Simulation summary

| compound | space group | case | theory | remark | result |
|---|---|---|---|---|---|
| WMo2 | P-3m1, No. 164 | (0001) slab, 10.9 Å slab | r2SCAN+rVV10 | - | density of states within about 0.2 eV of the Fermi energy 0.622 states/eV per atom |
| Mg14ZnAl | Amm2 | neutral O interstitial, 32-atom cell, from the pure elements | GGA-PBE | doubtful | E_f -4.1 eV |
| TaNbN2 | P-6m2 | - | DFT-LDA | - | lattice constant a 2.913 Å; cell length c 5.695 Å; mass per unit volume 11.98 g/cc; mean NN distance 2.200 Å; separation of the closest pair of atoms 2.197 Å |
| ZnO | P42/mnm | (100) surface, 5.6 Å film | GGA-PBE | doubtful: it includes the strain energy of another functional's geometry | surface energy per unit area 0.6 J/m2 |
| CaMgGe2Si2 | R3m, No. 160 | - | r²SCAN | - | density of states within about 0.4 eV of the Fermi energy 0.170 states/eV per atom |
| BZO (BaZrO3) | P63/mmc, No. 194 | Cl-on-O substitution (6-fold site), site fraction 1/18 | GGA-PBEsol | - | lattice constant a 6.007 Å; cell length c 14.96 Å; average bond length at the dopant site (2 nearest neighbors) 2.840 Å; per-atom volume change ΔV/V0 2.859 % |
| molybdenum monophosphide (MoP) | P63/mmc, No. 194 | (11-20) slab, 12.9 Å slab | r²SCAN | - | density of states within about 0.2 eV of the Fermi energy 0.539 states/eV per atom |
| La3LuO6 | Cm, No. 8 | neutral missing O atom (site 5 of 6), simulation box of 30 atoms | HSE | - | calculated largest gap near EF 3.765 eV; calculated occupied-unoccupied gap 1.080 eV |
| ordered NiSe0.5Te0.5 | R3m, No. 160 | free-standing 2D crystal, number of layers: 1 | MACE-MPA-0 (machine-learned potential) | doubtful: it includes the strain energy of another functional's geometry | formation energy -0.2 eV/atom |
| BiAsSb2Se3Te3 | Pm, No. 6 | - | PET-OMat-S (machine-learned potential) | doubtful: it includes the strain energy of another functional's geometry | mixing enthalpy with respect to Cm Bi2Sb2Se3Te3 and Cm As2Sb2Se3Te3 0.691 meV/atom |
| ordered Sn0.25Ge0.75Te0.125S0.125Se0.75 | Cm, No. 8 | - | HSE | - | calculated E_gap 1.2 eV |
| bcc wolfram | - | (111) slab, 5.5 Å slab | revPBE | - | density of states within about 0.2 eV of the Fermi energy 0.795 states/eV per atom |
| TaNbWP3 | Amm2, No. 38 | - | GGA-PBE | doubtful: it includes the strain energy of another functional's geometry | formation energy -0.8 eV/atom |
| ordered GaTe0.5S0.5 | R3m, No. 160 | free-standing 2D crystal, layer count 2 | HSE06@PBE | doubtful | valence band maximum below the vacuum level 5.9 eV |
| ordered AlP0.5As0.5 | P3m1, No. 156 | (11-20) slab, 11.9 Å slab | HSEsol | - | calculated E_gap 2.3 eV |
| WMn2Sn | Fm-3m, No. 225 | (110) slab, 6.5 Å slab | GGA-PBE | doubtful | density of states within about 0.2 eV of the Fermi energy 1.522 states/eV per atom |